When a SnSe₂ monolayer on a polar CuBiP₂Se₆ monolayer (√3×√3 on 1×1 cells, rotated by 30°, the polar layer strained to fit, as the polar layer's dipole switches from away from SnSe2 to toward it) is calculated with HSE06 on r2SCAN+rVV10 geometries (remark: not checked against measurements), the change in the SnSe₂ valence band edge measured from the polar layer's valence band edge is -0.216 eV and the shift in mean atomic-site electrostatic potential of SnSe₂ with respect to that of the polar layer is 0.251 V.